Ru1 V1, (110)-oriented film, ca. 13 Å thick, outermost ruthenium exchanged for platinum
functional: r2SCAN meta-GGA
workfunction: 4.98 eV

B2 Ni3 Pd1 (space group Fmm2), (1 1 0) surface plane, film 7.5 angstroms in thickness
functional: vdW-DF
remark: doubtful: it includes the strain energy of another functional's geometry
surface energy per unit area: 1.54 J/m^2

Co1 Rh1 Ta4 (space group P4/mcc), copper at the cobalt position, 1 in every 4 substituted
functional: r²SCAN+rVV10
substitution energy E_sub: 0.90 eV

Cu4 In1 La1 (space group F4̄3m), barium at the lanthanum position, 1 in every 4 substituted
functional: r2SCAN meta-GGA
lattice parameter along the a axis: 7.403 Å
average distance from the dopant site to its 16 nearest neighbors: 3.158 Å
relative change in volume per atom: 1.609 %

Cs1 Ga1 Hg2 Te4 (space group I222), (0 0 1) surface plane, film 14.1 angstroms in thickness
functional: r²SCAN+D4+SOC
remark: doubtful: it includes the strain energy of another functional's geometry
surface energy per unit area: 0.18 J/m^2

La2Ni2GeSi (space group P-6m2)
functional: HISS
density of states within about 0.2 eV of the Fermi energy: 0.482 states/eV per atom

ThPt2 (space group I4/mmm), (001) surface, 21.5 Å film
functional: r2SCAN meta-GGA
density of states within about 0.2 eV of the Fermi energy: 0.307 states/eV per atom

CuAl2-type FeGe₂, hafnium at the iron position, 1 in every 8 substituted
functional: DFT-LDA
density of states within about 0.4 eV of the Fermi energy: 0.597 states/eV per atom
DOS spin polarization near EF: -30.69 %
maximum spin magnetic moment on a single atom: 1.718 μB

Be2 Hf1 (space group P6/mmm), scandium at the hafnium position, 1 in every 12 substituted
functional: r2SCAN meta-GGA
density of states within about 0.4 eV of the Fermi energy: 0.522 states/eV per atom

In1 Se4 Y5 (space group I4/m), (0 0 1) surface plane, film 8.7 angstroms in thickness
functional: DFT (PBEsol)
density of states within about 0.2 eV of the Fermi energy: 0.442 states/eV per atom

Pd7GaAs2Te2 (space group I4/mmm), Se substituting for Te, 1 in 4
functional: r2SCAN meta-GGA
substitution energy E_sub: 0.19 eV

Mg2 Pd3 Sn2 (space group R3m), neutral magnesium on the palladium site (site 1 of 3), 28 atoms/cell
functional: LAK
density of states within about 0.4 eV of the Fermi energy: 0.364 states/eV per atom

S4 V5 (space group I4/m), lithium at the vanadium position (7-fold site), 1 in every 15 substituted
functional: r²SCAN+SOC
remark: doubtful: the average over energy may be far from the value at the Fermi level itself, and can even change the other way
density of states within about 0.4 eV of the Fermi energy: 0.556 states/eV per atom

Fe3CoNi3 (space group R3m)
functional: MEAM (force field)
Hill shear modulus: 69.39 GPa
Hill Young's modulus EH: 185.6 GPa
stiffness matrix element C11: 309.0 GPa
stiffness matrix element C12: 141.0 GPa
stiffness matrix element C13: 125.7 GPa
stiffness matrix element C33: 309.6 GPa

Co3 Fe2 Sb4 (space group Cm)
functional: SevenNet-l3i5 (machine-learned potential)
elastic-constant Debye temperature TD: 241.5 K

InAlTe2S (space group Cm)
functional: rVV10
frequency of the highest optical mode at Γ in the computed cell: 404.5 cm⁻¹
mixing enthalpy with respect to Cmc21 InAlS₃ and Cmc21 InAlTe₃: 52.30 meV/atom

ordered Ge₂.₅Si₄.₅C (space group Pm), aluminum at the silicon position (site 4 of 9), 1 in every 18 substituted
functional: SG4
theoretical energy separation between the highest filled and lowest empty states: 0.000 eV

O6 Rb1 Sc1 Se2 (space group P6₃mc), sulfur at the oxygen position (4-fold site), 1 in every 24 substituted
functional: r2SCAN meta-GGA
substitution energy E_sub: 2.69 eV

Se2 Sn1 Zn1 (space group P6₃mc)
functional: r²SCAN+D3(BJ)
lattice parameter along the a axis: 3.966 Å
cell length c: 16.09 Å
D_calc: 5.183 g cm⁻³
mean NN distance: 2.544 Å
average spacing between neighboring layers: 8.044 Å

Al1 Cr1 Mn1 Ti1 (space group F4̄3m), (1 1 0) surface plane, film 8.4 angstroms in thickness
functional: rMS-RPBEl
remark: doubtful: it includes the strain energy of another functional's geometry
surface energy per unit area: 2.06 J/m^2

Rh3 Y7 (space group P6₃mc), neutral vacant yttrium site (site 2 of 3), supercell of 40 atoms, under yttrium-rich conditions
functional: HSE06 hybrid DFT
remark: doubtful: it includes the strain energy of another functional's geometry
E_form: 2.85 eV

Au1 Ba1 Ga2, (112̄0)-oriented film, ca. 9 Å thick, in the ordered crystal's own setting, outermost Ga sites occupied by Cd
functional: DFT (PBEsol)
workfunction: 3.46 eV

BaSrRu2O6 (space group I-42m), Nb substituting for Ru, 1 in 6
functional: DFT (PBEsol)
density of states within about 0.4 eV of the Fermi energy: 0.487 states/eV per atom
DOS spin polarization near EF: -13.70 %
cell spin magnetic moment: 7.564 μB
maximum spin magnetic moment on a single atom: 0.929 μB

Ba3 Lu2 O6 (space group I4/mmm)
functional: WC
remark: doubtful
direction-averaged hole mass mh (harmonic mean): 1.426 m_0

Al3 Ir2 Mn1 (space group P4/mmm), mercury at the aluminum position (8-fold site), 1 in every 12 substituted
functional: r2SCAN meta-GGA
density of states within about 0.4 eV of the Fermi energy: 0.358 states/eV per atom
DOS spin polarization near EF: -22.83 %
cell spin magnetic moment: 11.5 μB
maximum spin magnetic moment on a single atom: 3.107 μB

Cu1 Ge2 Hf1 (space group P4/nmm), (1 0 0) surface plane, film 7.5 angstroms in thickness
functional: DFT-LDA
density of states within about 0.2 eV of the Fermi energy: 0.632 states/eV per atom

Hf2 Nb1 O8 Sc1 (space group I4̄), neutral vacant oxygen site (3-fold site), 24 atoms/cell
functional: r2SCAN meta-GGA
remark: doubtful
maximum spin magnetic moment on a single atom: 0.529 μB

Ti2GaN (space group P63/mmc), (10-10) surface, 7.7 Å film
functional: HSE06 hybrid DFT
theoretical VBM–CBM gap: 0.00 eV

Y2HfP3 (space group P-3m1), Er substituting for Y, 1 in 8
functional: DFT (PBEsol)
substitution energy E_sub: 0.19 eV

Al1 La1 Mg1 Pd2 (space group P4/nmm), (1 0 0) surface plane, film 6.4 angstroms in thickness
functional: WC
remark: doubtful: it includes the strain energy of another functional's geometry
surface energy per unit area: 1.26 J/m^2

ordered W₀.₂₅Mo₁.₇₅N (space group Pmm2)
functional: DFT-LDA
density of states within about 0.4 eV of the Fermi energy: 0.614 states/eV per atom

Sc2Ag3 (space group I4/mmm), neutral Sc-on-Ag antisite (next to 6 Ag and 8 Sc), 25-atom cell
functional: HSE06 hybrid DFT
density of states within about 0.4 eV of the Fermi energy: 0.524 states/eV per atom